According to r2SCAN, Na2MgHfSe4 in P2/m has a formation energy per atom of -1.51 eV/atom. At the r2SCAN+rVV10 level, CdGe₃Br₈ in R3̄m shows a formation energy per atom of -0.67 eV/atom. At the r2SCAN+rVV10 level, the rubidium lithium niobium sulfide Rb₂LiNbS₄ in P1̄ shows a formation energy per atom of -1.44 eV/atom. At the r2SCAN+U level, NpZrO3 in Pmc21 shows a formation energy per atom of -3.37 eV/atom. According to r2SCAN+rVV10, the cesium europium tin chloride Cs₂EuSnCl₆ in Fm3̄m has a formation energy per atom of -2.15 eV/atom. According to r2SCAN+rVV10, C₁₂H₄₄Cl₁₂In₂N₆O₄ in P1̄ has a formation energy per atom of -0.60 eV/atom. According to r2SCAN, AgP₃O₉ in C222₁ has a formation energy per atom of -1.75 eV/atom. According to r2SCAN+rVV10, Ba₆Te₅S in C2/m has a formation energy per atom of -2.15 eV/atom. According to r2SCAN+U, the potassium thallium uranium chloride KTl₂UCl₆ in C2/m has a formation energy per atom of -1.82 eV/atom. According to r2SCAN, Mg6NiAg2 in P-62m has a formation energy per atom of -0.11 eV/atom. According to r2SCAN+rVV10, C₅H₁₂N₂S in C2/c has a formation energy per atom of -0.12 eV/atom. According to r2SCAN+U, the lithium calcium molybdenum fluoride LiCaMoF₆ in P4₂nm has a formation energy per atom of -3.35 eV/atom. At the r2SCAN level, the magnesium ruthenium antimonide MgRu₂Sb₂ in I4/mmm shows a formation energy per atom of 0.01 eV/atom. According to r2SCAN, Nb4VB6 in Cmmm has a formation energy per atom of -0.80 eV/atom. According to r2SCAN, HfTi2Nb2 in P21/m has a formation energy per atom of 0.08 eV/atom. At the r2SCAN level, K3Sr(BO3)2 in P-3m1 shows a formation energy per atom of -2.37 eV/atom. At the r2SCAN level, Pd5Ge in Cmmm shows a formation energy per atom of -0.24 eV/atom. At the r2SCAN level, Ca2Rh5AlSi2 in P4/mbm shows a formation energy per atom of -0.88 eV/atom. At the r2SCAN level, Ti₃CrIr₂ intermetallic in Cmmm shows a formation energy per atom of -0.73 eV/atom. At the r2SCAN+rVV10 level, NaNp2Cl8 in P-1 shows a formation energy per atom of -2.27 eV/atom. According to r2SCAN, SrPdPt₂Ga₂ intermetallic in P3̄m1 has a formation energy per atom of -0.85 eV/atom. At the r2SCAN level, Ag5Zn2F12 in C2/m shows a formation energy per atom of -1.66 eV/atom. At the r2SCAN+rVV10 level, KLuPo₂ in R3̄m shows a formation energy per atom of -1.28 eV/atom. According to r2SCAN, Lu₂Ta₂O₇Cl₂ in C2/m has a formation energy per atom of -3.22 eV/atom. At the r2SCAN+U level, the sodium indium uranium chloride NaInUCl₆ in P3̄1c shows a formation energy per atom of -1.85 eV/atom. At the r2SCAN level, Sc₆C₃P in P2₁/m shows a formation energy per atom of -0.79 eV/atom. According to r2SCAN, Sr₃ZnIn intermetallic in Cmcm has a formation energy per atom of -0.31 eV/atom. At the r2SCAN level, Ba3MgSi2 in Ibam shows a formation energy per atom of -0.39 eV/atom. According to r2SCAN, RuAuAl₂ intermetallic in Cmmm has a formation energy per atom of -0.54 eV/atom. According to r2SCAN, Ru2TaSn in I4/mmm has a formation energy per atom of -0.32 eV/atom. At the r2SCAN level, BaMg₆Ga₄ intermetallic in P6̄m2 shows a formation energy per atom of -0.27 eV/atom. According to r2SCAN+rVV10, the rubidium sodium tantalum selenide Rb₂NaTaSe₄ in Fddd has a formation energy per atom of -1.19 eV/atom.